- a free-standing (11-20) film of 8 cation layers cut from hexagonal (P-3m1) La2O3, indexed on a 3.9 × 3.9 × 6.1 Å cell, with 2 H2O taken up on each face per 41 Å² cell: r2SCAN on r2SCAN+rVV10 geometries (remark: not checked against measurements) ΔE relative to bulk P-3m1 hexagonal phase and free H$_{2}$O (0 K) -36.4 meV per cation